Calculated properties

- electron-induced heterolytic cleavage HfClBr₂ → HfClBr⁺ + Br⁻ in the gas phase: r2SCAN-D4//ωB97X-D3(BJ) (remark: not checked against measurements) thermodynamic energy threshold E_thr at 0 K 8.71 eV
- the gas-phase ion-pair formation e⁻ + SiBr2 → SiBr⁺ + Br⁻ + e⁻: PBE0-D3(BJ)//ωB97X-D3(BJ) (remark: not checked against measurements) thermodynamic energy threshold E_thr at 0 K 7.82 eV
- gas-phase dissociative ionization e⁻ + As(vinyl)2 → As(vinyl)⁺ + C2H3 + 2 e⁻: CCSD(T)//ωB97X-D3(BJ) (remark: not checked against measurements) thermodynamic energy threshold E_thr at 0 K 11.34 eV
- the gas-phase dissociative electron attachment e⁻ + FeI2 → FeI + I⁻: ωB97M-V//ωB97X-D3(BJ) (remark: not checked against measurements; a ground state's spin is unsure) thermodynamic energy threshold E_thr at 0 K 0.50 eV
- gas-phase ion-pair formation e⁻ + RhCp(C2H4) → RhCp⁻ + C2H4⁺ + e⁻: PBE0-D3(BJ)//ωB97X-D3(BJ) (remark: not checked against measurements) thermodynamic energy threshold E_thr at 0 K 11.43 eV
- gas-phase dissociative electron attachment e⁻ + GaH2(OMe) → GaH(OMe) + H⁻: B2GP-PLYP-D3(BJ)//ωB97X-D3(BJ) (remark: not checked against measurements) thermodynamic energy threshold E_thr at 0 K 2.79 eV
- e + Ru(CO)₂(N₂) → N₂ + Ru(CO)₂+ + 2e (dissociative ionization, gas phase): CCSD(T)//ωB97X-D3(BJ) (remark: not checked against measurements) thermodynamic energy threshold E_thr at 0 K 8.46 eV
- electron-induced heterolytic cleavage YBr₃ → YBr₂⁺ + Br⁻ in the gas phase: PBE0-D3(BJ)//ωB97X-D3(BJ) (remark: not checked against measurements) thermodynamic energy threshold E_thr at 0 K 7.87 eV
- the gas-phase dissociative electron attachment e⁻ + HfHF2 → HfF2⁻ + H: B2GP-PLYP-D3(BJ)//ωB97X-D3(BJ) (remark: not checked against measurements) thermodynamic energy threshold E_thr at 0 K 2.06 eV
- appearance of F⁺ from gaseous MoF₆ under electron impact (co-products: MoF₅ + 2 e⁻): PBE0-D3(BJ)//ωB97X-D3(BJ) (remark: not checked against measurements) thermodynamic energy threshold E_thr at 0 K 21.03 eV
- gas-phase dissociative ionization e⁻ + MnMe → Mn + CH3⁺ + 2 e⁻: ωB97M-V//ωB97X-D3(BJ) (remark: not checked against measurements; a ground state's spin is unsure) thermodynamic energy threshold E_thr at 0 K 10.92 eV
- gas-phase negative ion formation via e⁻ + BHBr₂ → BBr₂ + H⁻: CCSD(T)//ωB97X-D3(BJ) (remark: not checked against measurements) thermodynamic energy threshold E_thr at 0 K 3.67 eV